Formula; System; Method; Total energy per atom referenced to zero strain [meV atom⁻¹]; Shear stress component [GPa]
rhombohedral germanium telluride; under +2.25% shear between [0001] and [1-100]; DFT-r2SCAN; 1.169; 0.615